Simulation summary

We ran PET-MAD-S 1.6 (machine-learned potential) on MoAlC (space group P4/nmm) and found that its ΔEf is 0.09 eV/atom.
We ran LDA on InAl4N2P3 (space group R3m, no. 160) and found that its elastic stiffness constant C44 is 43.09 GPa, its Hill-averaged Poisson ratio is 0.300, its theoretical Vickers hardness (Hv, empirical model) is 7.372 GPa, its aggregate compressional wave velocity VP is 7.095 km/s, its shear sound speed (polycrystalline) is 3.789 km/s and its θD from elastic constants is 492.2 K.